First-principles data

Calculations on the rubidium manganese chloride Rb2MnCl5 (Cmc21) (double counting: following, kelvin: 600) with PBEsol+DMFT at 600 K yield a proportion of states on the magnetic ions at that gap's poorer edge of 45 %.

With PBEsol+DMFT at 600 K, we obtain for the thorium vanadium oxide ThV2O6 (C2/m) (double counting: following, kelvin: 600) a proportion of states on the magnetic ions at that gap's poorer edge of 0.0 %.

With PBEsol+DMFT at 600 K, we obtain for Cs2CrO3 (Cmcm) (double counting: following, kelvin: 600) a proportion of states on the magnetic ions at that gap's poorer edge of 67 %.

With PBEsol+DMFT at 600 K, we obtain for t-lithium iron(III) oxide (Pna21) a proportion of states on the magnetic ions at that gap's poorer edge of 42 %.

With PBEsol+DMFT at 600 K, we obtain for tetragonal strontium iron molybdate (I4/m) (double counting: following, kelvin: 600) a proportion of states on the magnetic ions at that gap's poorer edge of 0.0 %.

With PBEsol+DMFT at 600 K, we obtain for MgCoO2 (P21/m) a proportion of states on the magnetic ions at that gap's poorer edge of 86 %.

With PBEsol+DMFT at 600 K, we obtain for the lithium iron oxide Li2FeO3 (C2/m) (double counting: following, kelvin: 600) a proportion of states on the magnetic ions at that gap's poorer edge of 47 %.

Calculations on Ruddlesden-Popper FeSr2O4 (double counting: following, kelvin: 600) with PBEsol+DMFT at 600 K yield a proportion of states on the magnetic ions at that gap's poorer edge of 0.0 %.

Calculations on the strontium manganese oxide Sr5Mn5O13 (P4/m) (double counting: following, kelvin: 600) with PBEsol+DMFT at 600 K yield a proportion of states on the magnetic ions at that gap's poorer edge of 54 %.

With PBEsol+DMFT at 600 K, we obtain for the sodium cobalt sulfide Na2CoS2 (Ibam) (double counting: following, kelvin: 600) a proportion of states on the magnetic ions at that gap's poorer edge of 70 %.

With PBEsol+DMFT at 600 K, we obtain for the chromium niobium vanadium oxide CrNbVO6 (Cmmm) (double counting: following, kelvin: 600) a proportion of states on the magnetic ions at that gap's poorer edge of 76 %.

With PBEsol+DMFT at 600 K, we obtain for NaFeO2 (P41212) a proportion of states on the magnetic ions at that gap's poorer edge of 0.0 %.